Simulation summary

| compound | space group | system | method | E<sub>vac</sub> − E<sub>F</sub> [eV] |
|---|---|---|---|---|
| HfZr2 | P6/mmm | (21-30) surface | r²SCAN | 3.8 |
| Ca<sub>2</sub>GaSnN(011) slab | P2<sub>1</sub>/m, #11 | - | r²SCAN | 2.9 |
| HfVIr(110) slab | Cmcm, #63 | - | r²SCAN | 4.1 |
| Cr<sub>5</sub>Si(11-20) slab | P-3m1, #164 | - | r²SCAN | 4.8 |